Simulation summary

Formula	Space group	Theory	V/N [Å³ per atom]
Ga3Al2BP6	P3m1	GGA-PBEsol	18.8
FePt₂Ni	Cmmm	GGA-PBEsol	13.2